Cd2SSe [R3m], R3m order with 12% unlike pairs
functional: SevenNet-l3i5 (machine-learned potential)
total energy with respect to the R3m configuration with 25% unlike-atom pairs: 0.246 meV per atom